First-principles data

Formula & Space group & Case & Functional & Remark & Result \\
\hline
InGaZnO4 (amorphous) & - & O atom (bonded to 2 Ga and 2 Zn; 2.69 Å from the defect) at interstitial H (charge -1; as H on metal; nearest metals Ga at 1.6 Å, In at 2.5 Å, In at 2.8 Å, In at 3.1 Å and Ga at 3.2 Å) & LAK on r²SCAN geometries & such values missed their lab check; a learned potential made the glass; usually not the lowest form at this charge & ¹⁷O C_Q 3.65 MHz \\
*SiI2N(C(CH3)(NCH3))(CH3) → *Me-amd + *SiI2 on NiSi(111) (Ni/Si-term.) & - & Me-amd: N,N'-dimethylacetamidinate & harmonic transition-state theory on optB88-vdW//rev-vdW-DF2 & the same calculation in rev-vdW-DF2 missed its lab check on barriers; the surface itself rearranges; a bond is so stretched that an adsorbate may be little more than its pieces; only an estimate, as no saddle converged & log10 of the reverse rate constant in s⁻¹ at 300 °C, per site at unit coverages 5.5 \\
N-doped amorphous In-Zn-O (one N_O, In:Zn = 5:1) & - & at an O site originally bonded to In at 2.09 Å, In at 2.10 Å, In at 2.16 Å & HISS & a learned potential made the glass; not checked against measurements, and a related check on crystals missed; a single hole may be bound too weakly; one site in one model; may include the glass's own relaxation & defect correlation energy U_eff -1.03 eV \\
α-quartz silicon(IV) oxide & - & substitutional As impurity at the Si site neighboring an interstitial F atom, charge 0 & r²SCAN & such values missed their lab check & initial-state O 1s ΔBE referenced to the defect-free host (1 atom, distance to defect center 1.9 Å, algebraic minimum over 2 nonequivalent sites at that distance) 0.66 eV; initial-state ΔEB(O 1s) w.r.t. perfect crystal (avg. of 2 atoms at r = 1.9 Å from defect center, higher-valued of 2 site types at this r) 0.72 eV; initial-state O 1s BE shift vs. pristine bulk (one atom, 2.6 Å from defect center) 0.22 eV; initial-state Si 2p BE shift vs. pristine bulk (one atom, 2.8 Å from defect center) 0.24 eV; initial-state Si 2p BE shift vs. pristine bulk (one atom, 2.9 Å from defect center) 0.20 eV; initial-state O 1s BE shift vs. pristine bulk (one atom, 3.1 Å from defect center) 0.06 eV \\
the reaction H2* + F* → HF* + H* on Si-terminated hexagonal MoSi2(10-11) & - & - & RPBE//rev-vdW-DF2 & DFT didn't follow the whole path & activation energy relative to the separately adsorbed reactants 1.54 eV \\
perovskite SrTiO3 with 1 V_Ti + 2 V_O per 4 f.u. & - & lowest arrangement found, stress-free, space group P1, pseudocubic axes a ≤ b ≤ c & GGA-PBEsol & the same calculation in PBEsol on the r2SCAN+rVV10 structure missed its lab check & optical dielectric constant along the a axis 4.44; optical dielectric constant along the b axis 4.57; optical permittivity ε∞ along c 4.56 \\
perovskite-type SrZrO3 & - & (001) film at 0% biaxial strain, space group Pnma, pseudocubic axes a ≤ b & LDA & not checked against measurements & lattice parameter a 4.055 angstrom; unit-cell dimension b 4.055 angstrom; c lattice parameter 4.058 angstrom; V/Z 66.73 Å³; average inter-octahedral bond angle at the shared anions 154.2 °; maximum absolute deviation of the lattice angles α, β, γ from 90° 0.6 ° \\
gas-phase dissociative electron attachment e⁻ + MoCpF → MoF + Cp⁻ & - & - & B2GP-PLYP-D3(BJ)//ωB97X-D3(BJ) & not checked against measurements & thermochemical threshold Eth(0 K) 2.44 eV \\
substrate-free HfO2 film 6 cation layers thick, cut parallel to the (100) plane of the antipolar Pbca crystal & - & indexed on a 10.0 × 5.2 × 5.0 Å cell, at -1.5% biaxial strain, bare & r²SCAN+rVV10 & not checked against measurements & average metal–oxygen bond distance for O bonded to 2 cations on the side with the higher vacuum level 2.02 angstrom; mean Bader charge on O atoms coordinated to 2 cations on the higher-vacuum-level face -1.27 e; average metal–oxygen bond distance for O bonded to 3 cations on the side with the higher vacuum level 2.07 angstrom; mean Bader charge on O atoms coordinated to 3 cations on the higher-vacuum-level face -1.30 e; average metal–oxygen bond distance for O bonded to 4 cations on the side with the higher vacuum level 2.19 angstrom; mean Bader charge on O atoms coordinated to 4 cations on the higher-vacuum-level face -1.34 e \\
ClF on the bare copper (111) surface & - & coverage 1.14 per nm², reacted: split into F (on Cu) and Cl (on Cu), 1 Cl-F bond opened & r²SCAN+rVV10 & - & QTAIM net charge on the adsorbate's original atoms -1.25 e; ΔΦ 0.24 eV \\
fluorinated β-Ga2O3(010), with 11.6 F per nm² & - & reaction Ga(OCH3)2* + F* → Ga vacancy + GaF(OCH3)2(g) at a top Ga atom (originally bonded to 3 F and 2 O), 1.37 nm² cell & RPBE//r²SCAN+rVV10 & not checked against measurements; the surface is metastable, as it has a lower form & energy required for desorption of the etch product 2.49 eV \\
Mo(110) surface with a 1/2 ML (2×1) oxygen overlayer in threefold sites & - & surface Mo atom (bonded to O and 10 Mo, and to Zn of the adsorbate; 1.2 Å below the adsorbate-free surface's top heavy atom; one of 2 alike) beside reacted ZnEt2 (split into C2H5Zn (on Mo) and C2H5 (on Mo)), coverage 0.89 per nm² & PBEsol ΔSCF on r²SCAN+rVV10 geometries & its lab check passed, but had no case like this; other products may be lower & Mo 3d5/2 XPS peak position on a Fermi-referenced binding-energy scale calibrated with one measured line 227.88 eV; Mo 3d5/2 CLS relative to the substrate component -0.01 eV \\
gas-phase reaction RuCp2 + SiH(NH2)3 → RuHCp + Si(NH2)3(cyclo[CHCHCHCHCH]) & - & second reactant: a molecular model of a hydride on nitride; surface modeled: silicon nitride & transition-state theory with Eckart tunneling on r²SCAN-D4//ωB97X-D3(BJ) & not checked against measurements; in ωB97M-V at 300 °C it's limited by the products' separation, so only an upper bound; another of the model's groups binds in the highest saddle, which may lie too low & common logarithm of the high-pressure limiting rate coefficient in cm³ molecule⁻¹ s⁻¹ at 100 °C -54.0; common logarithm of the high-pressure limiting rate coefficient in cm³ molecule⁻¹ s⁻¹ at 200 °C -44.0; common logarithm of the high-pressure limiting rate coefficient in cm³ molecule⁻¹ s⁻¹ at 300 °C -37.4; common logarithm of the high-pressure limiting rate coefficient in cm³ molecule⁻¹ s⁻¹ at 400 °C -32.8 \\
c-elemental silicon & - & interstitial P atom & HSE & a lower state may be missing; a charge may not be stable; this method missed its lab check on levels & E_ZPL (hole capture, initial charge 0) 0.58 eV; E_rel (h⁺ capture at q = 0) 0.52 eV; mean energy of the phonons coupled to hole capture by a centre of charge 0 19 meV; lower limit on the Huang–Rhys factor for hole capture by a center of charge 0 26.8; classical barrier ΔEb for non-radiative hole capture in the 0 charge state 0.00 eV \\
the reaction AlH(CH3)2Br* → AlH(CH3)Br* + CH3* on Al-terminated Al3Ta(110) & - & - & harmonic transition-state theory on rev-vdW-DF2 & this method missed its lab check on barriers; the barrier may be too low, as DFT didn't follow the whole path & log₁₀ of the forward rate constant kf (s⁻¹) at 200 °C 6.1; log₁₀ of the forward rate constant kf (s⁻¹) at 300 °C 7.0; log₁₀ of the forward rate constant kf (s⁻¹) at 400 °C 7.6; log10 of the reverse rate constant in s⁻¹ at 300 °C, per site at unit coverages 3.6 \\
organosilicate glass (SiCOH) with CH3/Si = 1 (Si22C22O33H66 model) & - & reaction Si-O + HBr → Si-Br + H-O of one molecule with one Si-O bond, mean over 3 typical bonds & r²SCAN on r²SCAN+rVV10 geometries & the same calculation in r2SCAN+rVV10 missed its lab check on reaction energies; the glass is a bond-switching model & reaction energy ΔE referenced to the isolated molecule and the bare glass, negative if favorable 0.73 eV \\
MnCl2(10-14) slab & - & reaction Mn* + 2 Cl* + CO(g) → Mn vacancy + MnCl2(CO)(g) at a top Mn atom (originally bonded to 5 Cl), 1.58 nm² cell & RPBE//r²SCAN+rVV10 & not checked against measurements & energy of the overall reaction per atom removed 0.85 eV \\
wurtzite GaN doped with 33.3% Y on the cation sites & - & stress-free, one quasi-random Ga32Y16N48 cell & r²SCAN+rVV10 & - & crystallographic density 5.652 g/cm3; effective frequency of polar phonons polarized perpendicular to c 483 cm^-1; effective polar phonon frequency for E ∥ c 397 cm^-1 \\
Ne–Y pair (neutral atoms, isolated) & - & lowest electronic state found, classical scattering by the repulsive part of the potential, by centre-of-mass energy & scalar-relativistic MP2 & not checked against measurements; less sure, as one determinant describes the pair poorly & momentum-transfer cross section at 100 eV 3.13 Å²; momentum-transfer cross section at 300 eV 1.78 Å²; momentum-transfer cross section at 1000 eV 0.892 Å²; momentum-transfer cross section at 3000 eV 0.402 Å² \\
reaction [Ti(OH)4(H2O)2] + C2H4O2 ⇌ [Ti(C2H3O2)(OH)3(H2O)] + 2 H2O in aqueous solution & - & ligand, in any protonation state: acetate & PBE0-D3(BJ)/SMD//B3LYP-D4 with 12 explicit outer waters & not checked against measurements, and ωB97M-V/SMD's mean absolute error on binding constants is 1.8 log units & log10(Keq) at T = 25 °C 6.3 \\
VAl3 & I4/mmm & (213) surface, outer planes as cut: Al/V/Al/Al at depths of 0.0/0.4/0.7/1.1 Å, axes: 3.8 × 3.8 × 8.3 Å & r²SCAN+rVV10//rev-vdW-DF2 & not checked against measurements & γ_surf (at mid-range chemical potentials) 2.1 J m-2 \\
ruthenium monoaluminide & Pm-3m & substitutional Zr impurity at the Al site & PBEsol + defect scattering theory & not checked against measurements & residual resistivity per atomic percent in the dilute limit 4.13 μΩ cm per at.% \\
dissociative attachment of a free electron to Ta(SiCl3)Cl4 (gas phase, products Ta(SiCl3)Cl3⁻ and Cl) & - & - & PBE0-D3(BJ)//ωB97X-D3(BJ) & not checked against measurements & thermochemical threshold Eth(0 K) 1.07 eV \\
amorphous Al2O3 with 7.2 OH per nm² & - & MoCl5 adsorbed, 1.11 nm² cell & r²SCAN+rVV10 & includes a rearrangement of the surface; one patch of a glass that a learned potential made; the reference surface relaxed to a lower form; the slab has a lower form & difference in cell dipole moment, after minus before adsorption (positive if its positive end points outward) -1.11 e Å; shift in the adsorption energy due to zero-point vibrations 0.02 eV; ΔS_ads^harm at 250 °C, 1 bar -188 J/(mol K) \\